Simulation summary

| Compound | Symmetry | Case | Theory | Remark | Surface energy σ [J/m^2] | measured |
|---|---|---|---|---|---|---|
| (1 0 0)-oriented ordered Hf₀.₅Ti₀.₅O₂ surface | C2/m | 5.0 Å thick layer | RPBE | doubtful: it includes the strain energy of another functional's geometry | 0.8 | - |
| (112̄0)-oriented wurtzite AlN surface | P6₃mc | 9.3 Å thick layer | PET-MAD-S 1.6 (machine-learned potential) | - | 2.5 | - |
| (112̄0)-oriented Cl1 Lu1 P1 Y1 surface | R3m | 7.8 Å thick layer | PBEsol | - | 1.1 | - |
| (1 1 0)-oriented rock-salt PbTe surface | - | 18.6 Å thick layer | PBE | - | 0.3 | - |
| wurtzite InAs | P63mc | (10-10) surface, 11.2 Å film | r²SCAN+rVV10 | doubtful: it includes the strain energy of another functional's geometry | 0.6 | InAs (F-43m): surface energy = 0.43 J/m² (single crystal, (110) face, indentation) |
| beta-MoSi2 | P6222 | (11-20) surface, 6.1 Å film | PBE | doubtful: it includes the strain energy of another functional's geometry | 2.1 | - |
| (0 1 0)-oriented Al3 Ga2 N6 Sc1 surface | C2/m | 4.5 Å thick layer | RPBE | doubtful: it includes the strain energy of another functional's geometry | 2.7 | - |
| (101̄0)-oriented Au1 Ni1 Sn2 surface | P3̄m1 | 10.8 Å thick layer | PBE | - | 0.8 | - |